Simulation summary

[DFT (r2SCAN)] MgSi2O5 (space group Ccc2): total magnetic moment per atom = 0.0 μB/atom
[DFT (r2SCAN)] orthorhombic Ru2ScSi2 (space group Pbcm, #57): total magnetic moment per atom = 0.0 μB/atom